Calculated properties

Task: estimate the non-SCC DFTB+LJ (tight binding) result for a 2D sheet of molybdenum(IV) sulfide (MoS2) (-1.6% uniaxial strain in its plane, at right angles to a shortest lattice vector) (remark: without LO-TO splitting).
Answer: top zone-centre optical mode 731 cm⁻¹

Q: What does r2SCAN meta-GGA give for SnZnLi2S4 [I-42m] (+1.5% uniaxial strain along [100], other dimensions held)?
A: The strain energy Es is 0.881 meV per atom and the applied uniaxial stress (σ > 0 for tension) is 0.985 GPa.